First-principles data

crystal; space group; functional; remark; formation energy [eV per atom]
triclinic AgInTeSe; P1; HSE06; doubtful: it includes the strain energy of another functional's geometry; -0.32
rhombohedral LaNiAgGa; R3m; HSE06; -; -0.38
CaCd2ZnO4; Imma; MACE-MPA-0 (machine-learned potential); -; -1.68
orthorhombic Cu2HgPbS2Se2; Fmm2; r²SCAN; -; -0.29
BClBrI; P21/m; LDA; -; -0.72
HfTiSi; I4/mmm; MACE-MPA-0 (machine-learned potential); -; -0.74
orthorhombic Hf2AlN; Immm; LDA; -; -1.02
trigonal calcium iron arsenide (CaFe2As2); P-3m1; LDA; "not the ground state; doubtful"; -0.44
tetragonal CuAu2Zn; P4mm; GGA-PBEsol; -; -0.11
rhombohedral Ti3Mo2Si2C7; R3m; AM05; doubtful: it includes the strain energy of another functional's geometry; 0.11
MgMoPd6; P4/mmm; SG4; -; -0.31
tetragonal Sr2IBr3; P-4m2; r²SCAN; -; -2.39
tetragonal Y4TiAl5; P4/mmm; GGA-PBEsol; -; -0.39
LaPt3Al2; P6/mmm; GGA-PBEsol; -; -1.10
orthorhombic RbCd3ZnPAs2; Pmm2; GGA-PBEsol; -; -0.19
monoclinic BaSrCdB2O6; Cm; MACE-MPA-0 (machine-learned potential); -; -2.60
orthorhombic LiSb3O4Cl2; Amm2; r²SCAN+D4; doubtful: it includes the strain energy of another functional's geometry; -1.53
tetragonal BaMgPt2Si; I-4m2; r²SCAN; -; -0.82
orthorhombic Cs2Pb2I4ClBr; Amm2; r²SCAN; -; -1.45
tetragonal ScSb2; I4/mcm; r²SCAN; -; -0.60
K2Mg3GeP4; C222; r²SCAN; -; -0.63
Mg3AsBr3; Pm; r²SCAN; -; -1.35
tetragonal Cs2CaMgI2Br4; I4/mmm; r²SCAN+SOC; doubtful: it includes the strain energy of another functional's geometry; -2.03
monoclinic TiSi2O6; C2; HSE06; doubtful: it includes the strain energy of another functional's geometry; -3.03